Formula  Symmetry  System  Functional  Remark  VBM depth below vacuum (semi-local functional) [eV]  Electron affinity χ from a semilocal functional [eV]
LiZn2GaS4  I-42m  (110) surface  r2SCAN+rVV10  from the mean of two faces 0.6 eV apart; about 0.7 eV less on a face of like energy  6.52  3.41